First-principles data

PBEsol on r2SCAN geometries predicts that the recoil ejection of CH3 from the surface of Si(111), with one CH3 on each top Si atom (kick along the outward normal to the group CH3 as a whole, which has 1 C-Si bond to the surface and whose C lies 0.40 Å below the highest atom, 1.15 nm² cell at 0 K) (remark: the same calculation in r2SCAN missed its lab check on differences between elements' cohesive energies) has an unrelaxed binding energy of CH₃ (cost of removal as a neutral unit, all atoms fixed) of 3.77 eV.
r2SCAN+rVV10 on r2SCAN geometries gives the recoil ejection of O from the surface of α-cristobalite SiO2(101) with 4.9 Si-CH3 per nm² (PKA: O with 2 O–Si bonds to the surface, depth from topmost atom: 2.45 Å, direction: outward normal, cell: 1.63 nm², temperature: 0 K) (remark: not checked against measurements) a neutral O removal energy at frozen geometry of 9.58 eV.